Simulation summary

When MoW3Si8 (space group #65) is calculated with GGA-PBEsol, the enthalpy of formation is -0.49 eV/atom.